Simulation summary

Within hybrid DFT (HSE06), Ca3Pb4S7 in C2/m is found to have a theoretical energy band gap of 2.23 eV.
Within DFT (r2SCAN), the (10-1) face of Sc4TaC4 in C2/m is found to have an E_vac − EF of 3.59 eV.